First-principles data

| compound | space group | case | theory | DOS near E_F (about ±0.2 eV) [states/eV per atom] |
|---|---|---|---|---|
| Ag4Al3 | Cm | (010) surface, 7.4 Å film | DFT-HSE06 | 0.255 |
| RuPt₈(110) surface | I4/mmm, #139 | 11.7 Å thick film | DFT-r2SCAN | 1.675 |